First-principles data

With r²SCAN, we obtain for α-BiB₃O₆ a theoretical direct band gap of 4.96 eV.
Calculations on the (010) surface of Ca₂Ru₃Ir₂B₄ (Fmmm, No. 69) with r²SCAN yield an E_surf of 1.56 J m⁻².
With r²SCAN+rVV10, we obtain for Bi2IrTe5 (P-3m1) a ΔE_f of -0.23 eV per atom.
With r²SCAN, we obtain for Fe₄CoPd₆Pt₇ (Pmm2, No. 25) a modulus of rigidity (G) of 78 GPa and an elastic modulus of 210 GPa.
With HSE, we obtain for Hf₂N₂Te (Cmc2₁, No. 36) a net magnetization of 0.00 μ_B/atom.
Calculations on Ni₃Pd₂ (R3̄m, No. 166) with r²SCAN yield a site magnetic moment (max.) of 1.05 Bohr magnetons, a J_s of 0.57 T and a magnitude of the spin polarisation of the Fermi-level density of states of 61 %.
With r²SCAN, we obtain for Fe₄CoIr₃ (Im3̄m, No. 229) a bulk elastic modulus of 234 GPa.
With r²SCAN, we obtain for La₄O₅ (P3̄m1, No. 164) (remark: the magnetic order is undecided) a site magnetic moment (max.) of 0.16 Bohr magnetons, a J_s of 0.00 T and a magnitude of the spin polarisation of the Fermi-level density of states of 37 %.
With r²SCAN, we obtain for Li₂IrTeSe₅ (P1̄, No. 2) an atomic volume of 22.5 Å^3/atom.
With r²SCAN+rVV10, we obtain for Pr₂Cd₃Sb₄ (Cmcm, No. 63) an atomic volume of 27.3 Å^3/atom.
With r²SCAN, we obtain for Cu₃GeO₅ (P2/c, No. 13) a mass per unit volume of 5.57 g/cm^3, an E_hull (compound itself excluded from the hull) of 81 meV/atom and an atomisation energy per atom of 4.35 eV per atom.
Calculations on Sr₂LaTaO₆ (P2₁, No. 4) with SCAN yield a net magnetization of 0.00 μ_B/atom.